## Cu₈Ni₃Pt₅ (C2/m, No. 12), Pd-for-Pt substitution (site 1 of 3), 1 out of 15
HSE06 results
substitutional energy: 0.23 eV